crystal	symmetry	system	method	remark	E_surf [J m-2]
CuGePS(11-20) slab	R3m	9.3 Å thick	DFT-r2SCAN	-	0.70
MgAg2In	Fm-3m	(110) surface, 9.4 Å film	MS-B86bl	doubtful: it includes the strain energy of another functional's geometry	0.73
MoNi2Si3(11-20) slab	R3m	5.6 Å thick	DFT-PBEsol	-	2.07
CaPtGeSi2	I4mm	(100) surface, 6.4 Å film	DFT (LDA)	doubtful: it includes the strain energy of another functional's geometry	1.12